Calculated properties

According to r²SCAN+rVV10, O-site N (site 1 of 3) in orthorhombic SnGa2O4 [Ama2] (1 in every 24 substituted) (remark: doubtful: it includes the strain energy of another functional's geometry) has a substitution energy E_sub of 4.32 eV.
At the r²SCAN-L level, Cu-site Al in monoclinic Li2CuRhO4 [P2/m] (1 in every 4 substituted) (remark: doubtful: it includes the strain energy of another functional's geometry) shows a substitution energy E_sub of -6.03 eV.
At the SevenNet-l3i5 (machine-learned potential) level, Au-site Ag in cubic MgYAuCu [F-43m] (1 in every 8 substituted) shows a substitution energy E_sub of 1.05 eV.
At the PET-OMat-S (machine-learned potential) level, In substituting for Al (8-fold site) in TiIr2RhAl4 [R-3m] (1 in 16) (remark: not the ground state) shows a substitution energy E_sub of 1.71 eV.
According to DFT (LDA), Sn-site Pt in orthorhombic Ca2SnO4 (dicalcium stannate) [Pbam] (1 in every 4 substituted) (remark: doubtful: it includes the strain energy of another functional's geometry) has a substitution energy E_sub of 3.20 eV.
According to MACE-MPA-0 (machine-learned potential), In-site Ir in trigonal InSb (indium(III) antimonide) [P3m1] (1 in every 18 substituted) has a substitution energy E_sub of 1.00 eV.
At the DFT (PBEsol) level, Zn substituting for Al (next to 4 Co and 4 Ni) in CoNi3Al2 [P4mm] (1 in 8) shows a substitution energy E_sub of 1.04 eV.
According to WC, Al-site Pt in fluorite-type purple gold (1 in every 16 substituted) (remark: doubtful: it includes the strain energy of another functional's geometry) has a substitution energy E_sub of 0.80 eV.
At the r²SCAN+rVV10 level, Zn-site Cd in orthorhombic YInZnS3 [Cmcm] (1 in every 6 substituted) shows a substitution energy E_sub of 0.57 eV.
According to DFT (PBEsol), Ni-site Mn (next to 6 Co, 4 Cr and 2 Ni) in orthorhombic Cr2Co3Ni3 [Pmmm] (1 in every 12 substituted) (remark: doubtful) has a substitution energy E_sub of -0.13 eV.
According to DFT (PBEsol), Zr-site Bi in hexagonal Zr3O [P6_322] (1 in every 18 substituted) has a substitution energy E_sub of 0.83 eV.
At the rev-vdW-DF2 level, Ag-site Nb (site 1 of 2) in orthorhombic Ag3PS4 (silver tetrathiophosphate) [Pmn2_1] (1 in every 12 substituted) (remark: doubtful: it includes the strain energy of another functional's geometry) shows a substitution energy E_sub of 0.01 eV.